| formula | space group | theory | remark | hole mass (harmonic mean over directions) [m_e] |
|---|---|---|---|---|
| K2NbSbO6 | Fm-3m | r2SCAN meta-GGA | doubtful | 1.363 |
| monoclinic Pb<sub>4</sub>SSe<sub>2</sub>Te | C2/m, #12 | optB88-vdW | doubtful | 0.159 |